Simulation summary

Li$_{4}$In$_{3}$RhO$_{8}$ (R$\bar{3}$m) was studied in DFT (r2SCAN), where its conduction-band effective mass equals 1.30 m0.